{"formula": "C", "sg": "Fd-3m", "case": "Y on C's site, charge 0, spin 1/2, about Cs symmetry, nucleus: C with 4 C at 1.50 to 1.56 Å, 2.16 Å from the atom with the most spin, mean of 2 alike", "xc": "r2SCAN on HSE06 geometries", "local spin population from Voronoi analysis [electrons]": 0.009}
{"formula": "Cl substituting for Co at the Σ5 (310)[001] symmetric tilt grain boundary in fluorite CoSi2", "case": "1.12 solute atoms per nm²", "xc": "RPBE", "remark": "not checked against measurements; a lower structure may exist", "minimum E_seg with respect to an equivalent bulk CoSi2 site (negative if bound) [eV]": -0.43}
{"formula": "cation–anion codoped Pca2₁ Hf0.5Zr0.5O2 (Sc on 3.12% of cation sites, H on 1.56% of anion sites)", "case": "0 GPa, Zr16Hf15ScO63H quasirandom supercell, single configuration", "xc": "r2SCAN+rVV10", "effective number of nearest neighbors of O": 3.4, "average bond length of O [Å]": 2.136, "effective number of nearest neighbors of H": 3.0, "average bond length of H [Å]": 2.182}
{"formula": "a free-standing (011) film of 12 cation layers cut from polar orthorhombic (Pca21) Hf0.5Zr0.5O2", "case": "polar axis c, Hf and Zr in alternate planes, with 1 × (OH⁻ added on the positive face and H⁺ added on the negative face) per 37 Å² cell", "xc": "PBEsol on r2SCAN+rVV10 geometries", "remark": "not checked against measurements; the bare film is only metastable", "H2O uptake energy of the bare film, normalised to the number of charge pairs placed on its faces (negative if favourable) [eV]": -3.758}
{"formula": "amorphous In-Zn oxide (In:Zn = 5:1)", "case": "H atom (neighbours In at 1.80 Å (which has 4 O); nearest O at 2.40 and 2.69 Å; H at 1.46 Å) at two interstitial H from a split H2 (charge 0; as one H on metal and a hydroxyl; the metals nearest to either H are In at 1.8 Å, Zn at 2.3 Å, In at 2.6 Å, In at 2.8 Å and In at 3.2 Å)", "xc": "LAK on r2SCAN geometries", "remark": "such values missed their lab check, which had only other elements; a learned potential made the glass", "NQCC C_Q for ²H [MHz]": 0.045, "asymmetry parameter η of the electric field gradient tensor": 0.39}
{"formula": "OH-terminated m-ZrO2(-111) (4.5 bridging OH nm⁻²)", "case": "Cl atom (bonded to Si, and to Zr of the surface; accepting an H bond from O) of intact adsorbed SiH2Cl2, surface coverage 0.75 nm⁻²", "xc": "r2SCAN on r2SCAN+rVV10 geometries", "remark": "at best metastable, as a reacted form is lower; a bond of the surface opens", "ground-state Bader charge of Cl [e]": -0.74, "Bader charge of Cl with the core hole (hole charge included) [e]": -0.01, "number of electrons gained by the adsorbate on core-hole formation from Bader analysis, which overestimates the charge transfer": 0.21}
{"formula": "initially bare amorphous HfO2, with O replaced by 2 F at 7.5 per nm²", "case": "recoil ejection of HfF from the surface, entire HfF fragment knocked perpendicularly away from the surface, initially held by 6 Hf–F bonds with its Hf atom 1.82 Å lower than the highest atom, lateral cell area 1.19 nm², 0 K", "xc": "r2SCAN molecular dynamics", "remark": "not checked against measurements; may be off, as the trajectory didn't conserve energy well; a learned potential made the glass", "estimated outward kinetic energy Ek retained by HfF4 after ejection by a recoil of 8.571 eV [eV]": 0.01}
{"formula": "ZrSi2 (zirconium disilicide)", "sg": "Cmcm", "case": "Ir solute, element-rich limits at μi = μi(pure element) or where a vacancy formation energy reaches zero, other compounds neglected", "xc": "optB86b-vdW on r2SCAN geometries", "remark": "not checked against measurements", "Zr-rich equilibrium activation enthalpy of interstitial diffusion, with its most stable site as the zero of energy [eV]": 3.47, "Si-rich equilibrium activation enthalpy of interstitial diffusion, with its most stable site as the zero of energy [eV]": 3.17}
{"formula": "one W atom adsorbed on two Pd monolayers grown pseudomorphically on Mo(110)", "xc": "RPBE", "remark": "the same calculation in r2SCAN+rVV10 missed its lab check on metal adatoms; the adatom is metastable, as it's lower once it enters or rearranges the surface; the adatom is partly embedded, or the surface buckles under it; the added element's arrangement is assumed", "adatom binding energy relative to the free atom (negative = bound) [eV]": -5.270}
{"formula": "bare β-Ga2O3(010)", "case": "N atom (bonded to 2 C and Si, and to Ga of the surface) of intact adsorbed SiMe3(NMe2), coverage 0.73 per nm²", "xc": "PBEsol ΔSCF on r2SCAN+rVV10 geometries", "remark": "not checked against measurements; the surface is metastable, as it has a lower form", "XPS chemical shift of N 1s with respect to N bonded to 2 C and one Si in gaseous (dimethylamino)trimethylsilane [eV]": 1.81}
{"formula": "nitrogen substituting for oxygen near the interface of amorphous Al2O3 on amorphous InGaZn4O7", "case": "d = 2.3 Å from interface 1 into a-Al2O3, local coordination 4 × Al", "xc": "HISS", "remark": "one site in one model; includes a wider rearrangement of the stack; not converged with the cell's size; the same calculation in HSE06 missed its lab check", "U_eff (q = +4) [eV]": 1.64}
{"formula": "ZrB2 (zirconium diboride)", "sg": "P6/mmm", "case": "In diffusing interstitially", "xc": "r²SCAN", "net Bader charge of the In atom in the transition state [e]": -0.05, "m_In at the TS [μ_B]": 0, "defect relaxation volume in the saddle-point configuration [Å³]": 35.6, "shortest In-B interatomic distance at the saddle point [Å]": 2.31, "shortest In-Zr interatomic distance at the saddle point [Å]": 2.61}